harmonic transition-state theory on optB88-vdW//rev-vdW-DF2 predicts that the reaction RhO(EtCp)* → Rh(EtCp)* + O* on Rh(211) (remark: the same calculation in rev-vdW-DF2 missed its lab check on barriers; a bond is so stretched that an adsorbate may be little more than its pieces; the barrier may be far too high, as the path may not begin at the reactant's lowest pose) has a base-10 logarithm of the forward reaction rate constant in s⁻¹ at 200 °C of 7.5, a base-10 logarithm of the forward reaction rate constant in s⁻¹ at 300 °C of 8.4 and a base-10 logarithm of the forward reaction rate constant in s⁻¹ at 400 °C of 9.1.
harmonic transition-state theory on optB88-vdW//rev-vdW-DF2 gives the reaction Ti(N(CH3)2)* → Ti* + N(CH3)2* on Si-terminated C54-TiSi2(111) (remark: the same calculation in rev-vdW-DF2 missed its lab check on barriers; the saddle has no imaginary mode on a rigid slab; the surface itself rearranges) a base-10 logarithm of the forward reaction rate constant in s⁻¹ at 200 °C of -1.4, a base-10 logarithm of the forward reaction rate constant in s⁻¹ at 300 °C of 0.8, a base-10 logarithm of the forward reaction rate constant in s⁻¹ at 400 °C of 2.3 and a log10 of the reverse rate constant in s⁻¹ at 300 °C, per site at unit coverages of 7.1.
harmonic transition-state theory on optB88-vdW//rev-vdW-DF2 gives H$_{2}$(ads) → 2 H(ads) on Ir(111) with 16.5 preadsorbed Si atoms per nm² (slab cell with a surface area of 1.03 nm²) (remark: the same calculation in rev-vdW-DF2 missed its lab check on clean surfaces' barriers; the surface itself rearranges; the layer has a lower arrangement that the search missed; the layer is metastable) a base-10 logarithm of the forward reaction rate constant in s⁻¹ at 200 °C of 2.4, a base-10 logarithm of the forward reaction rate constant in s⁻¹ at 300 °C of 3.7 and a base-10 logarithm of the forward reaction rate constant in s⁻¹ at 400 °C of 4.5.
harmonic transition-state theory on r2SCAN+rVV10//rev-vdW-DF2 gives the reaction SiF2CH3* → SiFCH3* + F* on Ru(0001) (remark: the same calculation in rev-vdW-DF2 missed its lab check on barriers) a base-10 logarithm of the forward reaction rate constant in s⁻¹ at 200 °C of 1.9, a base-10 logarithm of the forward reaction rate constant in s⁻¹ at 300 °C of 3.9, a base-10 logarithm of the forward reaction rate constant in s⁻¹ at 400 °C of 5.3 and a log10 of the reverse rate constant in s⁻¹ at 300 °C, per site at unit coverages of 9.4.
harmonic transition-state theory on r2SCAN+rVV10//rev-vdW-DF2 gives the reaction Si2Cl6* → SiCl2SiCl3* + Cl* on Ni/Si-terminated NiSi(111) (remark: the same calculation in rev-vdW-DF2 missed its lab check on barriers) a base-10 logarithm of the forward reaction rate constant in s⁻¹ at 200 °C of 6.8, a base-10 logarithm of the forward reaction rate constant in s⁻¹ at 300 °C of 7.8, a base-10 logarithm of the forward reaction rate constant in s⁻¹ at 400 °C of 8.4, a log10 of the reverse rate constant in s⁻¹ at 300 °C, per site at unit coverages of -7.6 and a log10 of the reaction probability per incident gas molecule at 300 °C of -4.6.
harmonic transition-state theory on rev-vdW-DF2 predicts that the reaction MoCp2Cl2* + O* → MoCpCl2* + cyclo[CH(O)CHCHCHCH]* on Mo(110) (remark: this method missed its lab check on barriers; the barrier may be far too high, as the path may not begin at the reactant's lowest pose; only an estimate, as no saddle converged; further bonds break past the saddle) has a log10 of the forward rate constant in site⁻¹ s⁻¹ at 200 °C and unit coverages of 1.0, a log10 of the forward rate constant in site⁻¹ s⁻¹ at 300 °C and unit coverages of 3.0, a log10 of the forward rate constant in site⁻¹ s⁻¹ at 400 °C and unit coverages of 4.5 and a log10 of the reverse rate constant in s⁻¹ at 300 °C, per site at unit coverages of -7.3.
harmonic transition-state theory on r2SCAN+rVV10//rev-vdW-DF2 gives the reaction SiFCH3* → CH3* + SiF* on Si-terminated TaSi2(10-12) (remark: the same calculation in rev-vdW-DF2 missed its lab check on barriers; the barrier may be too low, as DFT didn't follow the whole path) a base-10 logarithm of the forward reaction rate constant in s⁻¹ at 200 °C of 2.1, a base-10 logarithm of the forward reaction rate constant in s⁻¹ at 300 °C of 3.8, a base-10 logarithm of the forward reaction rate constant in s⁻¹ at 400 °C of 5.0 and a log10 of the reverse rate constant in s⁻¹ at 300 °C, per site at unit coverages of 1.0.
harmonic transition-state theory on r2SCAN+rVV10//rev-vdW-DF2 gives the reaction Zn(Me-amd)* → Zn* + Me-amd* on Cu(111) (Me-amd: N,N'-dimethylacetamidinate) (remark: the same calculation in rev-vdW-DF2 missed its lab check on barriers; the saddle has no imaginary mode on a rigid slab) a base-10 logarithm of the forward reaction rate constant in s⁻¹ at 200 °C of 11.3, a base-10 logarithm of the forward reaction rate constant in s⁻¹ at 300 °C of 11.5, a base-10 logarithm of the forward reaction rate constant in s⁻¹ at 400 °C of 11.6 and a log10 of the reverse rate constant in s⁻¹ at 300 °C, per site at unit coverages of 11.4.
harmonic transition-state theory on rev-vdW-DF2 gives the dissociation step *Al(C$_{2}$H$_{5}$)$_{2}$Cl → *Al(C$_{2}$H$_{5}$)Cl + *C$_{2}$H$_{5}$ on the Al-terminated (001) facet of theta-phase CuAl$_{2}$ (remark: this method missed its lab check on barriers) a base-10 logarithm of the forward reaction rate constant in s⁻¹ at 200 °C of 8.0, a base-10 logarithm of the forward reaction rate constant in s⁻¹ at 300 °C of 8.6, a base-10 logarithm of the forward reaction rate constant in s⁻¹ at 400 °C of 9.1, a log10 of the reverse rate constant in s⁻¹ at 300 °C, per site at unit coverages of 7.9 and a log10 of the reaction probability per incident gas molecule at 300 °C of 0.0.
harmonic transition-state theory on rev-vdW-DF2 gives Ru(C$_{2}$H$_{5}$)Cl$_{3}$(ads) → Ru(C$_{2}$H$_{4}$)Cl$_{3}$(ads) + H(ads) on Al-terminated RuAl(100) (remark: this method missed its lab check on barriers) a base-10 logarithm of the forward reaction rate constant in s⁻¹ at 200 °C of -1.4, a base-10 logarithm of the forward reaction rate constant in s⁻¹ at 300 °C of 1.1 and a base-10 logarithm of the forward reaction rate constant in s⁻¹ at 400 °C of 2.8.
harmonic transition-state theory on rev-vdW-DF2 gives the reaction cyclo[C(CH2CH3)CH2CH2CHCH]* → EtCpH* + H* on Ru/Si-terminated CsCl-type RuSi(110) (EtCpH: 1-ethylcyclopentadiene) (remark: this method missed its lab check on barriers) a base-10 logarithm of the forward reaction rate constant in s⁻¹ at 200 °C of 6.2, a base-10 logarithm of the forward reaction rate constant in s⁻¹ at 300 °C of 7.4, a base-10 logarithm of the forward reaction rate constant in s⁻¹ at 400 °C of 8.3 and a log10 of the reverse rate constant in s⁻¹ at 300 °C, per site at unit coverages of 5.9.
harmonic transition-state theory on r2SCAN+rVV10//rev-vdW-DF2 gives the reaction CNH2* → CNH* + H* on Si-terminated IrSi(011) (axes b < a < c) (remark: the same calculation in rev-vdW-DF2 missed its lab check on barriers) a base-10 logarithm of the forward reaction rate constant in s⁻¹ at 200 °C of 3.8, a base-10 logarithm of the forward reaction rate constant in s⁻¹ at 300 °C of 5.3, a base-10 logarithm of the forward reaction rate constant in s⁻¹ at 400 °C of 6.5 and a log10 of the reverse rate constant in s⁻¹ at 300 °C, per site at unit coverages of 2.6.